First-principles data

- electron-impact ion-pair formation of Rh⁺ and H⁻ from gas-phase RhH: B2GP-PLYP-D3(BJ)//ωB97X-D3(BJ) (remark: not checked against measurements; an atom's spin-orbit lowering may be too small) thermochemical onset at 0 K 9.65 eV
- the gas-phase dissociative ionization e⁻ + SiOFBr → SiOBr⁺ + F + 2 e⁻: ωB97M-V//ωB97X-D3(BJ) (remark: not checked against measurements) thermochemical onset at 0 K 15.10 eV
- gas-phase electron-impact dissociative ionization InBr2I + e⁻ → Br⁺ + InBrI + 2e⁻: ωB97M-V//ωB97X-D3(BJ) (remark: not checked against measurements) thermochemical onset at 0 K 14.79 eV
- gas-phase dissociative electron attachment e⁻ + GeH2(NMe3) → GeH2⁻ + NMe3: r²SCAN-D4//ωB97X-D3(BJ) (remark: not checked against measurements) thermochemical onset at 0 K -0.01 eV
- gas-phase dissociative electron attachment e⁻ + Mn(MeCp)(CO)3 → Mn(CO)3⁻ + MeCp: ωB97M-V//ωB97X-D3(BJ) (remark: not checked against measurements; the double hybrid and the other functionals disagree; a ground state's spin is unsure; spin-contaminated) thermochemical onset at 0 K 3.54 eV
- the gas-phase dissociative ionization e⁻ + TaCl2(NH2) → TaCl2 + NH2⁺ + 2 e⁻: r²SCAN-D4//ωB97X-D3(BJ) (remark: not checked against measurements; a ground state's spin is unsure) thermochemical onset at 0 K 15.47 eV
- the gas-phase dissociative electron attachment e⁻ + Ru(CO)2(N2) → Ru(CO)2⁻ + N2: PBE0-D3(BJ)//ωB97X-D3(BJ) (remark: not checked against measurements) thermochemical onset at 0 K -0.46 eV
- gas-phase dissociative ionization e⁻ + GaBr3(SMe2) → GaBr3 + Me2S⁺ + 2 e⁻: B2GP-PLYP-D3(BJ)//ωB97X-D3(BJ) (remark: not checked against measurements) thermochemical onset at 0 K 9.71 eV
- gas-phase dissociative electron attachment e⁻ + AlMe2(OiPr) → AlMe2 + OiPr⁻: ωB97M-V//ωB97X-D3(BJ) (remark: not checked against measurements) thermochemical onset at 0 K 3.41 eV
- gas-phase dissociative electron attachment e⁻ + BuPO3H2 → CH3CH2CH2CH2PO2OH⁻ + H, parent molecule: butylphosphonic acid: ωB97M-V//ωB97X-D3(BJ) (remark: not checked against measurements) thermochemical onset at 0 K 0.84 eV
- electron-attachment-induced fragmentation of vapor-phase WFCl3 into WCl3⁻ and neutral F: CCSD(T)//ωB97X-D3(BJ) (remark: not checked against measurements) thermochemical onset at 0 K 3.15 eV
- gas-phase dissociative ionization e⁻ + Si(O)MeCl → SiMeCl⁺ + O + 2 e⁻: PBE0-D3(BJ)//ωB97X-D3(BJ) (remark: not checked against measurements) thermochemical onset at 0 K 14.42 eV
- AlH⁻ formation from gaseous AlH(OH2) by electron-induced dipolar dissociation with loss of H2O⁺: CCSD(T)//ωB97X-D3(BJ) (remark: not checked against measurements; a structure keeps a stray imaginary mode) thermochemical onset at 0 K 12.70 eV
- gas-phase ion-pair process e⁻ + Pb(OH)4 → Pb(OH)3⁺ + OH⁻ + e⁻: PBE0-D3(BJ)//ωB97X-D3(BJ) (remark: not checked against measurements) thermochemical onset at 0 K 9.47 eV
- gas-phase dissociative ionization e⁻ + Al(iPr)Cl2 → AlCl2⁺ + iPr + 2 e⁻: r²SCAN-D4//ωB97X-D3(BJ) (remark: not checked against measurements) thermochemical onset at 0 K 10.74 eV
- gas-phase dissociative ionization e⁻ + BH2(OSiMe3) → BH2⁺ + OSiMe3 + 2 e⁻: ωB97M-V//ωB97X-D3(BJ) (remark: not checked against measurements) thermochemical onset at 0 K 14.74 eV
- electron-attachment-induced fragmentation of vapor-phase FeS2 into FeS⁻ and neutral S: PBE0-D3(BJ)//ωB97X-D3(BJ) (remark: not checked against measurements; a ground state's spin is unsure) thermochemical onset at 0 K 1.09 eV
- gas-phase electron-impact dissociative ionization OsO2Cl + e⁻ → O⁺ + OsOCl + 2e⁻: ωB97M-V//ωB97X-D3(BJ) (remark: not checked against measurements; includes a large, rough spin-orbit shift) thermochemical onset at 0 K 19.53 eV
- dissociative (e,2e) ionization of gas-phase SiCl2(NCO) to NCO⁺ and neutral SiCl2: B2GP-PLYP-D3(BJ)//ωB97X-D3(BJ) (remark: not checked against measurements) thermochemical onset at 0 K 15.02 eV
- gas-phase ion-pair formation e⁻ + Si(O)Me2 → Si(O)Me⁻ + CH3⁺ + e⁻: CCSD(T)//ωB97X-D3(BJ) (remark: not checked against measurements) thermochemical onset at 0 K 11.48 eV
- gas-phase electron-impact dissociative ionization TiF4 + e⁻ → F⁺ + TiF3 + 2e⁻: r²SCAN-D4//ωB97X-D3(BJ) (remark: not checked against measurements) thermochemical onset at 0 K 23.54 eV
- the gas-phase dissociative electron attachment e⁻ + SiClBr2I → SiBr2I⁻ + Cl: CCSD(T)//ωB97X-D3(BJ) (remark: not checked against measurements) thermochemical onset at 0 K 1.24 eV
- the gas-phase dissociative electron attachment e⁻ + MoF2 → MoF⁻ + F: B2GP-PLYP-D3(BJ)//ωB97X-D3(BJ) (remark: not checked against measurements; a ground state's spin is unsure) thermochemical onset at 0 K 4.48 eV
- gas-phase dissociative electron attachment e⁻ + BBr3(PMe3) → BBr2(PMe3)⁻ + Br: r²SCAN-D4//ωB97X-D3(BJ) (remark: not checked against measurements) thermochemical onset at 0 K 3.46 eV